r2SCAN gives v_Sn[0] in YSn2 (space group Cmcm) (site 4c at 0 0.75 0.25, Sn-rich) a defect formation enthalpy ΔHf of 1.28 eV. r2SCAN predicts that a neutral Ta vacancy in Li4Ta3NbO12 (space group R3) (site 3a at 0 0 0.89, Ta-rich) has a defect formation enthalpy ΔHf of 14.92 eV. r2SCAN predicts that a neutral Sc vacancy in ScZrN2 (space group P4/mmm) (Sc-rich) has a defect formation enthalpy ΔHf of 3.97 eV. r2SCAN predicts that v_Si[0] in wollastonite (calcium metasilicate) (space group P-1) (site 2i at 0.23 0.11 0.31, Si-rich) has a defect formation enthalpy ΔHf of 12.63 eV. r2SCAN predicts that v_Fe[0] in HfFeSi (space group Pnma) (Fe-rich) has a defect formation enthalpy ΔHf of 2.04 eV. r2SCAN predicts that v_Nb[0] in Ba2Nb15O32 (space group R-3) (site 18f at 0.02 0.22 0.53, Nb-rich) has a defect formation enthalpy ΔHf of 3.15 eV. r2SCAN+rVV10 gives v_Se[0] in ordered CdTe0.875Se0.125 (space group F-43m) (Se-rich) a defect formation enthalpy ΔHf of 3.24 eV. r2SCAN+rVV10 gives v_C[0] in C14H8Cu2N6O (space group C2/c) (site 8f at 0.24 0.24 0.17, C-rich) a defect formation enthalpy ΔHf of 0.47 eV. r2SCAN gives Va_Mg[0] in brannerite-type magnesium metavanadate (Mg-rich) a defect formation enthalpy ΔHf of 9.54 eV. r2SCAN gives a neutral Ta vacancy in HfTa3C4 (space group Pm-3m) (Ta-rich) a defect formation enthalpy ΔHf of 4.23 eV. r2SCAN gives a neutral Mo vacancy in MoNiP8 (space group P-31c) (Mo-rich) a defect formation enthalpy ΔHf of 3.40 eV. r2SCAN gives Va_V[0] in vanadium monosulfide (VS) (space group Cmcm) (V-rich) a defect formation enthalpy ΔHf of 1.75 eV. r2SCAN predicts that v_S[0] in pyrite-type nickel disulfide (space group Pa-3) (S-rich) has a defect formation enthalpy ΔHf of 1.69 eV. r2SCAN predicts that v_Si[0] in HfNiSi (space group Pnma) (Si-rich) has a defect formation enthalpy ΔHf of 3.66 eV. r2SCAN+U gives a neutral Mn vacancy in BiMnVO5 (space group P-1) (Mn-rich) a defect formation enthalpy ΔHf of 4.51 eV. r2SCAN gives v_Zr[0] in alpha-zirconium tetrafluoride (Zr-rich) a defect formation enthalpy ΔHf of 22.83 eV. r2SCAN gives v_Mg[0] in SrMgIn3 (space group I-4m2) (Mg-rich) a defect formation enthalpy ΔHf of 0.75 eV. r2SCAN gives a neutral Rh vacancy in Y2Rh3Sn5 (space group Cmc21) (site 4a at 0 0.11 0.74, Rh-rich) a defect formation enthalpy ΔHf of 1.62 eV. r2SCAN predicts that v_Zr[0] in Zr5Sn3P (space group P63/mcm) (site 4d at 1/3 2/3 0, Zr-rich) has a defect formation enthalpy ΔHf of 2.64 eV. r2SCAN gives v_Ba[0] in BaPtZnSn2 (space group P4/nmm) (Ba-rich) a defect formation enthalpy ΔHf of 3.75 eV. r2SCAN predicts that v_In[0] in BaAg5In (space group Pnma) (In-rich) (remark: ends as Ag on In's site beside a vacancy of Ag) has a defect formation enthalpy ΔHf of 0.84 eV. r2SCAN gives v_B[0] in Y2B3C2 (space group Cmmm) (site 4j at 0 0.28 0.5, B-rich) a defect formation enthalpy ΔHf of 2.46 eV. r2SCAN+rVV10 predicts that v_K[0] in K4Ho3BiTe8 (space group R-3m) (site 3a at 0 0 0, K-rich) has a defect formation enthalpy ΔHf of 3.07 eV. r2SCAN predicts that v_Ba[0] in BaMnAsF (space group P4/nmm) (Ba-rich) has a defect formation enthalpy ΔHf of 5.41 eV.